DFT results

* amorphous mixed oxide of indium, gallium and zinc in the atomic proportions 2:2:1, Ga atom (bonded to 4 O; 3.71 Å from the defect) (the higher in coupling of 2 such) at interstitial H (charge -1; as H on metal; nearest metals In at 1.9 Å, In at 1.9 Å, Zn at 3.0 Å, Ga at 3.3 Å and In at 3.4 Å): r2SCAN meta-GGA (remark: such values missed their lab check; a learned potential made the glass; usually not the lowest form at this charge) quadrupole coupling C_Q of ⁷¹Ga -10.6 MHz, field-gradient asymmetry η 0.89